First-principles data

melt-quenched amorphous InGaZnO4 (quench rate 270 K/ps), O atom (bonded to 1 In, 1 Ga and 1 Zn; 3.55 Å from the defect) at an O vacancy (charge 0; the missing O was bonded to 1 In, 2 Ga and 1 Zn; nearest metals In at 1.2 Å, Ga at 1.7 Å, Ga at 2.3 Å, Zn at 2.6 Å and In at 3.6 Å); LAK on r2SCAN geometries (remark: such values missed their lab check; a learned potential made the glass); ¹⁷O quadrupolar coupling constant C_Q 4.28 MHz